compound, symmetry, case, functional, calculated band gap Eg [eV], expt.
orthorhombic Mg3P2O8, "Cmce, #64", on the lattice of Mg3V2O8, HSE06, 6.01, -
ramsdellite titanium dioxide, -, -, DD-r2SCANH, 4.50, "TiO2 (anatase, I41/amd): band gap 3.2 eV (bulk)"
tetragonal WRu3NiSi5, "P4mm, #99", -, PBEsol, 0.00, -
triclinic C10H3Br2Cl2IN2, "P1, #1", at 1 GPa, LDA, 2.89, -
TeAsI, C2/m, -, evGW0@r2SCAN, 1.13, -
tetragonal YCo2Sb2, "I4/mmm, #139", -, HSE06, 0.00, -
orthorhombic ordered KLi2Sb0.5As0.5, "Pmm2, #25", +1.5% biaxial strain in the (001) plane, HSE06, 1.33, -
tetragonal Sr4Bi2O, "I4mm, #107", -, r2SCAN0, 2.39, -